DFT results

HSE06 on r²SCAN geometries gives a Ga atom (bonded to 4 O; 3.55 Å from the defect) at an O vacancy holding one H (charge -1; as H on metal; the missing O was bonded to 2 In and 1 Ga; nearest metals Ga at 2.0 Å, In at 2.6 Å, In at 2.9 Å, Ga at 2.9 Å and Zn at 3.3 Å) in amorphous InGaZnO4 of low density (5.53 g/cm³) (remark: such values missed their lab check; a learned potential made the glass; metals trap two of the electrons, and in HSE06 such forms are almost never as stable as charge +1) a quadrupole coupling C_Q of ⁷¹Ga of 22.7 MHz.

HSE06 on r²SCAN geometries gives a Ga atom (bonded to 4 O; 3.01 Å from the defect) at interstitial H (charge +1; as a hydroxyl; nearest metals Ga at 2.5 Å, Ga at 2.6 Å, Ga at 2.9 Å, Ga at 3.0 Å and Ga at 3.3 Å) in amorphous Ga2O3 (remark: such values missed their lab check; a learned potential made the glass) a quadrupole coupling C_Q of ⁷¹Ga of 11.1 MHz.